DFT results

compound, space group, functional, cell volume per atom [Å^3/atom]
Mg8NiPt2, Immm, DFT-r2SCAN, 17.9